Relaxed structures from a DFT study of the aqueous cleavage of the Si-C bond of Si(OH)F2-CH3 (a cluster model of a low-k organosilicate) by HF with H3O⁺; 3 further explicit waters, its parts already together

They can include metastable forms and fragments. Learned potentials proposed many of the starting structures.

The reactants' complex (1 C, 3 F, 14 H, 5 O and 1 Si atoms, charge +1, singlet), relaxed in B3LYP-D4 in a continuum of water:
24
pbc="F F F"
O 0.349 -1.219 0.071
Si 0.94 -1.215 -1.436
F 1.305 0.311 -1.849
F 2.384 -1.927 -1.447
C -0.205 -1.966 -2.636
F -2.424 1.029 1.851
O -2.269 -1.084 0.776
O 0.295 2.744 -0.683
O 1.533 0.027 2.118
O -0.076 2.062 1.731
H 0.834 -0.809 0.84
H -0.397 -3.017 -2.369
H -1.164 -1.423 -2.634
H 0.219 -1.93 -3.651
H -1.007 1.684 1.793
H -1.331 -1.188 0.471
H -2.377 0.088 1.359
H -2.818 -1.115 -0.026
H 0.687 1.996 -1.17
H 0.929 3.474 -0.775
H 1.463 -0.41 2.984
H 2.476 0.229 2.001
H 0.567 1.308 1.934
H 0.086 2.353 0.747

The products' complex (1 C, 3 F, 14 H, 5 O and 1 Si atoms, charge +1, singlet), relaxed in B3LYP-D4 in a continuum of water:
24
pbc="F F F"
O -0.806 -1.142 -1.329
Si -2.345 -1.369 -1.037
F -2.643 -1.9 0.43
F -3.163 -0.023 -1.231
C -1.196 1.109 1.425
F -3.014 -2.42 -2.025
O 2.146 -0.112 1.414
O 0.39 1.21 -2.074
O 1.807 1.903 -0.171
O 1.152 -2.17 -0.144
H 0.907 -2.922 0.419
H -1.23 1.518 0.406
H -2.22 0.922 1.781
H -0.701 1.829 2.092
H 1.638 -0.011 2.237
H -0.062 0.357 -1.867
H 3.072 -0.219 1.692
H 1.937 1.122 0.474
H 0.925 1.044 -2.867
H 1.19 1.589 -0.999
H 1.337 2.607 0.311
H -0.629 0.168 1.421
H -0.017 -1.602 -0.822
H 1.525 -1.489 0.465

An intermediate (1 C, 3 F, 14 H, 5 O and 1 Si atoms, charge +1, singlet), relaxed in B3LYP-D4 in a continuum of water:
24
pbc="F F F"
O -1.095 1.124 -0.453
Si -1.59 0.361 0.987
F -3.21 0.469 0.467
F 0.138 0.15 1.305
C -1.822 1.249 2.602
F -1.707 -1.291 0.958
O -0.186 -3.142 -0.503
O 2.447 -0.088 -2.054
O 1.092 1.979 -1.204
O 1.644 -1.474 0.035
H -1.814 1.423 -1.031
H -1.47 0.616 3.433
H -2.868 1.528 2.788
H -1.207 2.163 2.614
H 1.65 1.208 -1.554
H 0.955 -2.197 -0.254
H -0.929 -2.65 -0.101
H -0.405 -3.218 -1.446
H 2.151 -0.416 -2.921
H 3.409 0.039 -2.133
H 0.152 1.598 -0.847
H 1.572 2.376 -0.454
H 1.109 -0.799 0.557
H 1.984 -1.006 -0.79

An intermediate (1 C, 3 F, 14 H, 5 O and 1 Si atoms, charge +1, singlet), relaxed in B3LYP-D4 in a continuum of water:
24
pbc="F F F"
O 0.679 -1.028 -0.309
Si -1.056 -1.509 -1.124
F -0.151 -1.623 -2.478
F -1.525 0.008 -0.747
C -1.197 -2.876 0.114
F -2.465 -1.813 -1.978
O 0.367 -0.095 2.223
O 1.931 0.964 -1.608
O 0.374 2.947 -0.576
O -0.618 2.214 1.553
H 0.619 -0.727 0.634
H -0.93 -2.532 1.124
H -2.21 -3.3 0.133
H -0.49 -3.678 -0.156
H -0.258 -0.642 2.728
H 1.186 -0.321 -0.796
H 1.171 -0.046 2.769
H 0.941 2.243 -0.987
H 1.879 0.875 -2.575
H 2.876 1.071 -1.412
H -0.172 2.526 0.607
H -0.323 3.141 -1.224
H -0.406 2.877 2.234
H -0.223 1.325 1.85
